Simulation summary

1. tetragonal PdCo3 in P4/mmm, B_i^0 defect, 32-atom host supercell: r2SCAN largest host-atom relaxation distance 0.245 angstrom
2. orthorhombic Pd2Co7Fe3 in Pmmm: HSE06 (remark: doubtful: the cells may be in different spin or electronic states, so their differences needn't come from the stated change) average DOS within approximately ±0.4 eV of the Fermi level 0.385 states/eV per atom, spin polarization around the Fermi energy -42.60 %
3. rhombohedral Ni3Co4Fe in R3m: PBEsol ΔH_f 0.02 eV per atom
4. tetragonal ZnLa4Mg in P4/mmm, Al_Mg defect, 1 out of 4: HSE06 average DOS within approximately ±0.4 eV of the Fermi level 0.993 states/eV per atom